Calculated properties

* TaWMoP3 (tantalum tungsten molybdenum phosphide) (P3m1), +4.5% uniaxial deformation along [0001], cell otherwise fixed: PET-MAD-S 1.6 (machine-learned potential) energy relative to the unstrained cell 39.42 meV/atom, uniaxial stress, positive in tension 18.59 GPa
* BiSb3Te6, sheet, +2% in-plane biaxial strain: HSE06@PBE (remark: doubtful: the k-points may have missed a band edge, or a crossing of bands) calculated band gap 0.96 eV
* Al4CN3Ti8 (P2/m), (001)-plane biaxial strain: +2%: DFT-PBE longest distance from N to its first shell of neighbours 2.108 Å, strain normal to the (001) plane -1.204 %
* NiAs-type niobium(II) sulfide: PET-OMAD-S (machine-learned potential) (remark: doubtful: it relaxed to a cell whose proportions differ from the given one's by over 8%) bulk modulus 179 GPa